r²SCAN on r²SCAN+rVV10 geometries gives an S atom (in C2H7NSSb; bonded to H and Sb) of the adsorbed product of the step O-Sb(NMe2)2* + H2S → O-Sb(NMe2)(SH)* + HNMe2 (earlier: Sb(NMe2)3 binds at O-H and loses NMe2 as HNMe2) on low-cristobalite SiO2 (101) facet terminated by single silanols at 4.9/nm² (coverage 0.61 per nm²) (remark: the product may have lower forms) a Bader charge on S in the ground state of -0.39 e. DFT-HSE06 gives a substitutional vanadium impurity at the Al site in α-Al2O3 (space group #167) (in its lowest form at each charge) (remark: the supercell may bias an open shell's anisotropy; not checked against measurements) a thermodynamic transition level ε(+1/0) relative to the valence band maximum at a hydrostatic volumetric strain of -1.5% of 2.720 eV, a thermodynamic transition level ε(+1/0) relative to the valence band maximum at a hydrostatic volumetric strain of +1.5% of 2.657 eV, a (+1/0) charge transition level above the VBM at -2% biaxial strain in the (001) plane of 2.718 eV, a (+1/0) charge transition level above the VBM at +2% biaxial strain in the (001) plane of 2.444 eV, a defect level E(+1/0) − E_v in the most stable orientation, uniaxially stressed along [100] to -1% strain of 2.710 eV and a defect level E(+1/0) − E_v in the most stable orientation, uniaxially stressed along [100] to +1% strain of 2.659 eV. RPBE on rescaled PBEsol geometries predicts that decohesion at a (0001) layer of interstitial boron atoms in hexagonal Co (space group #194) (4.78 B per nm² or 1 per 4 primitive cells of the plane, neutral cell, cut between atomic planes 1.98 Å apart) (remark: not checked against measurements; a lower form of the guests in the crystal wasn't tried) has a segregation energy per B atom from the bulk to the relaxed fracture surface (negative for an embrittler) of -0.02 eV, a relative change in relaxed work of separation with respect to the pure crystal of -0.4 % and an ideal work of separation to form two relaxed surfaces of 3.78 J/m2. rev-vdW-DF2 predicts that the reaction Si2Cl6* → SiCl2SiCl3* + Cl* on Si-terminated IrSi(011) (axes b < a < c) precovered with 5.1 F per nm² (1.57 nm² cell) (remark: this method missed its lab check on clean surfaces' barriers; the saddle has no imaginary mode on a rigid slab; it binds differently on the clean surface) has a change in apparent activation energy relative to the clean surface, both measured from the gas phase of 0.74 eV. harmonic transition-state theory on optB88-vdW//rev-vdW-DF2 predicts that the reaction Ni(tmeda)Cl2* + AlH2* → Ni(tmeda)Cl* + AlH2Cl* on Al-terminated NiAl(100) (tmeda: tetramethylethylenediamine) (remark: the same calculation in rev-vdW-DF2 missed its lab check on barriers; the barrier may be too low, as DFT didn't follow the whole path; the barrier may be far too high, as the path may not begin at the reactant's lowest pose) has a log10 of the forward rate constant in s⁻¹ at 200 °C, per site at unit coverages of 4.9, a log10 of the forward rate constant in s⁻¹ at 300 °C, per site at unit coverages of 6.5, a log10 of the forward rate constant in s⁻¹ at 400 °C, per site at unit coverages of 7.6 and a 300 °C reverse rate constant per site at unit coverages, log10(k/s⁻¹) of 5.9. DFT-r2SCAN gives an O atom (bonded to 2 In and 2 Zn; 3.93 Å from the defect) at an O vacancy with one H 2.6 Å away (charge -1; as H on metal; the missing O was bonded to 2 In and 2 Zn; the metals nearest to the vacant site are In at 1.6 Å, In at 1.9 Å, Zn at 2.6 Å, Zn at 2.7 Å and Zn at 2.9 Å) in amorphous oxide with a metal composition of In:Ga:Zn = 5:1:6 (remark: such values missed their lab check; a learned potential made the glass; it may ionize in a larger cell; metals trap two of the electrons, and in HSE06 such forms are almost never as stable as charge +1) an electric quadrupole coupling constant C_Q of the O-17 nucleus of -2.95 MHz and an EFG tensor asymmetry of 0.70. rev-vdW-DF2 gives interfacial W in the Ir(111)/two-layer graphene coincidence supercell (one solute atom per 0.83 nm², matched at 13:16 surface cells, rotated by 13.9°, graphene strained by -0.5% and -0.5%) (remark: the same calculation in r2SCAN missed its lab check; an idealized interface, with no sites tried inside the graphene) a Rice-Wang cohesion enhancement per segregant atom on the graphene fracture face (negative values indicate embrittlement) of 9.59 eV. DFT-HSE06 predicts that Be on C's site next to Mg on C's site in C (space group Fd-3m) (charge +1, spin 1/2, about Cs symmetry, nucleus: C with 3 C at 1.47 to 1.51 Å and 1 Mg at 2.06 Å, 2.84 Å from the atom with the most spin) has a ¹³C hyperfine tensor eigenvalue with the smallest absolute value of 4.69 MHz, a principal ¹³C hyperfine coupling constant of intermediate magnitude of 5.96 MHz, a ¹³C hyperfine principal value A_zz (largest in magnitude) of -50.8 MHz and a core-polarization contribution to the ¹³C isotropic hyperfine coupling constant of 22.2 MHz. HSE06 on r²SCAN+rVV10 geometries gives orthorhombic antipolar Hf0.5Zr0.5O2 (space group No. 61, Pbca) containing holmium on 18.8% of its cation sites and charge-balancing oxygen vacancies on 4.69% of its O sites (stress-free, one quasi-random Hf13Zr13Ho6O61 cell) (remark: not checked against measurements; the polar phase is strongly distorted; a more distorted form of the stress-free polar phase is lower; the antipolar phase is strongly distorted; a more distorted form of the stress-free antipolar phase is lower; 4f levels left out) a HOMO energy relative to the polar Pca2_1 phase, anion-aligned of 0.10 eV and an anion-aligned conduction band edge, with the polar Pca21 phase's conduction band edge as zero of 0.17 eV. PBEsol ΔSCF on r²SCAN geometries gives a substitutional Ag impurity at the Ga site in beta-Ga2O3 (space group #12) (charge -2, on the Ga site with 6 O at 1.94 to 2.07 Å, atom: Ga with 6 O at 1.87 to 2.10 Å, 3.1 Å from the defect) (remark: such values missed their lab check, which had only other elements) a gallium 2p core-electron binding energy minus its value at the same site in the defect-free lattice of -0.90 eV and a Ga 2p core-level binding energy shift relative to the average over Ga sites in the perfect crystal of -0.97 eV. ωB97X-V predicts that the gas-phase MoO2(C2H5)Cl + Zn(C2H5)2 ligand-exchange product complex before dissociation into MoO2(C2H5)2 and Zn(C2H5)Cl (singlet) has a length of the additional Mo-C bond between the two reactants of 2.58 Å, a Mayer bond order of the extra molybdenum–carbon bond connecting the two reactant fragments of 0.20, a length of the additional Mo-H bond between the two reactants of 2.20 Å, a Mayer bond order of the extra molybdenum–hydrogen bond connecting the two reactant fragments of 0.17, a length of the additional O-Zn bond between the two reactants of 2.02 Å and a Mayer bond order of the extra oxygen–zinc bond connecting the two reactant fragments of 0.38. DFT-HSE06 predicts that a complex of a substitutional Cl impurity at the C site and a substitutional P impurity at the C site in 4H-SiC (4H polytype, charge -1, spin 1/2, on the hexagonal site of C and the quasi-cubic site of C, about C1 symmetry, nucleus: C with 4 Si at 1.86 to 1.89 Å, 4.42 Å from the atom with the most spin) (remark: probably depends on the cell's size) has an A_iso(¹³C) of 24.2 MHz, a dipolar ¹³C hyperfine coupling constant T (A∥ = a_iso + 2T) of 0.82 MHz, a local spin population from Voronoi analysis of 0.011 electrons, a s-orbital spin population in the atom's PAW sphere of 0.003 electrons and a p-orbital spin population in the atom's PAW sphere of 0.004 electrons. CCSD(T) with measured sublimation enthalpies and rev-vdW-DF2's formation energy of the solid predicts that the reaction TiCpCl3(g) + 1/2 H2(g) + 7/2 SiH4(g) → TiSi2(s) + 3/2 SiCl2(g) + 5 CH4(g) has a ΔH_rxn(298 K) of -3.05 eV. HSE06 ΔSCF on r²SCAN geometries predicts that a complex of a substitutional C impurity at the O site and an interstitial Li atom in monoclinic HfO2 (space group #14) (charge -1, on the O site with 4 Hf at 2.14 to 2.25 Å, atom: Li with 4 O at 1.84 to 2.13 Å, 1 C at 2.13 Å and 3 Hf at 2.40 to 2.83 Å, part of the defect) (remark: such values missed their lab check, which had only other elements) has a Li 1s XPS chemical shift vs. Li on the Hf site (q = -3) of -0.16 eV. DFT-r2SCAN predicts that 3C-SiC (F-43m) with Se on 1.56% of the C sites (7.6×10²⁰ cm⁻³) (periodic array of neutral dopants, at the undoped r2SCAN lattice, no spin-orbit coupling) (remark: not checked against measurements; the Fermi level is uncertain) has a penetration of the Fermi level into the conduction band of 0.549 eV. LAK on r²SCAN geometries gives an O atom (bonded to 3 In; 2.94 Å from the defect) at an O vacancy holding one H (charge +1; as H on metal; the missing O was bonded to 2 In and 2 Zn; nearest metals Zn at 1.9 Å, In at 2.1 Å, In at 2.2 Å, Zn at 2.3 Å and Zn at 3.0 Å) in amorphous In-Zn-O with In:Zn = 1:1 (remark: such values missed their lab check; a learned potential made the glass) an electric quadrupole coupling constant C_Q of the O-17 nucleus of 2.17 MHz. CCSD(T) with measured sublimation enthalpies and rev-vdW-DF2's formation energy of the solid gives the reaction Ta(CH3O)5(gas) + 9/2 Al(CH3)3(gas) ⟶ Al3Ta(solid) + 3/2 Al(CH3O)(CH3)2(gas) + 7/2 CO(gas) + 21/2 CH4(gas) a ΔH_rxn(298 K) of -1.46 eV. r²SCAN+rVV10//rev-vdW-DF2 predicts that the reaction Rh(cod)(Cp)* → Rh(cyclo[CCHCHCHCH])(cod)* + H* on Rh(211) precovered with 11.2 H per nm² (1.78 nm² cell, cod: 1,5-cyclooctadiene) (remark: the same calculation in rev-vdW-DF2 missed its lab check on clean surfaces' barriers; the slab's lower magnetic state isn't used) has an apparent activation energy relative to the gas-phase reactant of -1.94 eV and a change in apparent activation energy relative to the clean surface, both measured from the gas phase of 1.44 eV. DFT-r2SCAN predicts that an O atom (bonded to 3 In and 1 Ga; 3.95 Å from the defect) at an O vacancy (charge +2; the missing O was bonded to 3 In; nearest metals In at 2.7 Å, In at 2.7 Å, Ga at 2.8 Å, In at 2.9 Å and In at 3.2 Å) in amorphous In-Ga-O with In:Ga = 1:1 (remark: not checked against measurements; a learned potential made the glass; without the cell's charged background, about 0.2 eV higher per unit of positive charge; with the core hole its sign may differ) has an initial-state chemical shift of the O 1s binding energy from its mean in the defect-free film of -0.09 eV and an initial-state O 1s core-level binding energy shift relative to the same atom in the defect-free structure of 0.17 eV. transition-state theory on r²SCAN+rVV10 with RPBE's prefactor predicts that a single Ga adatom on Ni(100) (remark: this method missed its lab check on barriers; the prefactor is assumed, and may be tenfold off) has a single-path rate of place exchange between adatom and surface atom at 25 °C of 5.4e-07 s⁻¹, a single-path rate of place exchange between adatom and surface atom at 100 °C of 0.0034 s⁻¹, a single-path rate of place exchange between adatom and surface atom at 250 °C of 74 s⁻¹ and a single-path rate of place exchange between adatom and surface atom at 400 °C of 19000 s⁻¹. PBEsol ΔSCF on r²SCAN+rVV10 geometries gives an N atom (bonded to 2 C and Hf, and to Zr of the surface; one of 2 alike) of intact adsorbed Hf(NEtMe)4 on bare monoclinic-phase ZrO2 (-111) substrate (coverage 0.75 per nm²) (remark: not checked against measurements) a N 1s binding energy shift vs. N bound to 2 C and Hf in gaseous TEMAH of -0.22 eV. r²SCAN+rVV10 predicts that HfO2:(Al,Nb) in the polar Pca2₁ phase, on 6.25% and 6.25% of cation sites respectively (clamped to the polar phase's (001) plane at 0% biaxial strain, in its own lowest orientation, one quasi-random Hf28Al2Nb2O64 cell) has an average Bader charge per Al atom of 2.60 e, an average Bader charge per Hf atom of 2.73 e, an average Bader charge per Nb atom of 2.88 e and an average Bader charge per O atom of -1.36 e. PBEsol on r²SCAN geometries predicts that Zn dissolved in cubic molybdenum silicide Mo3Si (space group #223) (rich limits set by the pure elements or spontaneous vacancies, ignoring other compounds) (remark: the same calculation in r2SCAN missed its lab check; this route is in doubt) has a Q (V_Mo mechanism, equilibrium, Mo-rich, from the most stable site) of 6.30 eV and an equilibrium activation energy for diffusion by the Mo vacancy mechanism, relative to its most stable site (Si-rich limit) of 3.84 eV. HSE06 on r²SCAN geometries predicts that a Zn atom (neighbours O at 1.79, 1.84 and 1.98 Å; nearest metal Zn at 2.79 Å; 2.36 Å from the defect) at an O vacancy (charge +2; the missing O was bonded to 4 Zn; nearest metals Zn at 2.4 Å, Zn at 2.5 Å, Zn at 2.7 Å, Zn at 2.8 Å and Zn at 3.2 Å) in amorphous Ga-Zn oxide (Ga:Zn = 1:2) (remark: such values missed their lab check; a learned potential made the glass) has a zinc-67 quadrupolar coupling C_Q of 56.5 MHz and an EFG tensor asymmetry of 0.84. ωB97M-V/SMD//B3LYP-D4 predicts that Si-H bond oxidation by HO2⁻ in water (Si cluster model SiH(SiH3)(OH)-H) (3 further explicit waters, etchant at 1 mol/L, multistep oxidation) (remark: this method missed its lab check; probably too high, as this functional overestimates saddles with a long O-O bond) has an electronic energy of the second transition state relative to the separated reactants, H-O forms, Si-H breaks, O-O breaks and H transfer of -5.0 kJ/mol. DFT-r2SCAN predicts that cubic Pt-Al compound PtAl2 (space group #225) (fluorite-type structure, under a constant hydrostatic tension of 2 GPa, in shear on (001) along [110], other stresses relaxed, stress and strain counted from the hydrostatic state) has a lowest phonon frequency at 10.5% shear strain (small-supercell wavevectors, translational modes excluded, negative if imaginary) of 0.45 THz. DFT-PBEsol predicts that interstitial Cl in a stack of amorphous HfO2 sandwiched between TiN(001) electrodes (2.3 Å from the electrode's outer plane at interface 1, 8.6×10¹³ per cm²) (remark: one site in one model; the defect moves or rebonds away from this site; includes a wider rearrangement of the stack; only its sign was checked against measurements) has a change in the barrier to electrons at the gate electrode (positive when the effective work function goes up) of 0.07 eV. a mean-field microkinetic model on rev-vdW-DF2 (worse than guessing on published processes) predicts that thermal ALD of Ir on Ir(211) from Ir(hfac)(CO)2, then SiH4 (doses: 10 Pa for 2 s then 100 Pa for 10 s, with 5 s purges, hfac: hexafluoroacetylacetonate) (remark: this model missed its lab check; every site acts as a step edge in the model; the precursor already loosens a ligand as it lands; the model has no sink for the precursor's carbon, so any that stays limits growth; no growth of Ir, with solid SiC favoured; that may be false, as this functional puts deposition too far uphill; not yet steady) has a net Ir atom uptake per ALD cycle at 100 °C of 0.00 atoms/nm². r²SCAN on r²SCAN+rVV10 geometries predicts that 2H-MoS2 (P63/mmc) with a substitutional Re_Mo density of 5.8×10²⁰ cm⁻³ (3.12% of the Mo sublattice) (bulk layered crystal, periodic array of neutral dopants, at the undoped r2SCAN+rVV10 lattice, no spin-orbit coupling) (remark: not checked against measurements) has a doping-induced valence band edge shift (aligned at the host cores) of -0.027 eV, a spectral weight retained by the valence band edge of 99 %, a Re-projected weight of the valence-band edge of 1.7 %, a doping-induced conduction band edge shift (aligned at the host cores) of -0.032 eV, a CBM spectral weight of 88 % and a projection of the CBM state onto Re of 6.8 %. TASK predicts that interstitial O atom in the vicinity of the a-Al2O3/a-InGa3Zn2O8 interface (2.4 Å into the amorphous Al2O3 from interface 1, bonded to 3 Al + 1 O at charge 0, bonded to 4 Al at charge -2) (remark: one site in one model; the same calculation in HSE06 missed its lab check) has an ε(0/-2) − E_VBM, a-InGa3Zn2O8 of 1.33 eV. RPBE predicts that a supported Al_5 cluster on bare TiC(100) (lowest form found, unreacted with the surface) (remark: the same calculation in r2SCAN+rVV10 missed its lab check; a larger cell may hold a lower, longer shape) has an E_b/n relative to isolated adatoms (positive = attractive) of 0.76 eV, a ΔE for detaching one adatom to infinite separation on the surface of 0.68 eV, an E_f/atom, referenced to the bulk metal of 0.14 eV, an E_bind per atom, free-atom reference (positive = stable) of 3.02 eV and a dissociation energy into adsorbed 3-atom and 2-atom clusters of 2.20 eV. HISS predicts that a Si dangling bond (backed by two Si and one O) near the interface of SiO2 on Si(001) (1.2 Å into the Si from interface 1, total charge 0, reaction: Si• + NH3 → Si-NH2 + H) (remark: one path at one site in one model; the bonds that change differ from those named; the released atom ends up bonded, not free; only one step of a longer route, starting from an intermediate; not checked against measurements) has an apparent reaction barrier measured from the isolated neutral dangling bond and gaseous NH3 of 0.41 eV.